DFT results

| compound | symmetry | theory | result |
|---|---|---|---|
| Ti6PdSn2 | P-62m | optB88-vdW | density of states within about 0.2 eV of the Fermi level 1.012 states/eV per atom |
| Rb2MgSiSe4 | I-42m | mBJ | mean electron effective mass 0.72 m_e |